DFT results

Formula; Symmetry; Case; Method; Remark; Result
Ru3P2; #164; -; GAM; -; electronic density of states near the Fermi level (within about 0.4 eV) 0.605 states/eV per atom
Ca2BaP2; #164; (10-11) face, 14.5 Å film; optB88-vdW; -; EA 1.95 eV
Ga3Co2La3; #12; (010) face, 4.4 Å film; MACE-MPA-0 (machine-learned potential); -; E_surf 1.11 J/m²
chalcopyrite silver indium sulfide; #122; Zr-on-In substitution, 25% Zr; SCAN; doubtful: the moment doesn't fit the electron count, so bands are partly filled on this k-mesh; "total spin moment per cell 0.795 μB; maximum local spin moment 0.384 μB"
Rb2PdH2; I4/mmm; (001) surface, 12.7 Å film; DFT-PBEsol; -; ionization potential (IP) 1.96 eV
TiZr2Se6; -; neutral Se-site vacancy in a sheet, 36-atom cell, from the pure elements; hybrid DFT (HSE06); doubtful: it includes the strain energy of another functional's geometry; formation energy E_f 2.70 eV
Ra2TeH2; #139; -; TPSS; -; average electron effective mass 0.37 m_e
Al3InAsSb3; #6; neutral antisite As on the Sb sublattice (next to 4 Al), 32-atom cell; optB88-vdW; -; theoretical electronic gap between occupied and empty levels 0.126 eV